Crystal & Space group & System & Theory & Remark & Heat of solution from its element [eV] \\
\hline
RuO$_2$ & P4$_2$/mnm & single antimony impurity atom & DFT (r2SCAN) & it replaces Ru; with a chemical potential of -1.38 eV for the replaced atom & -2.53 \\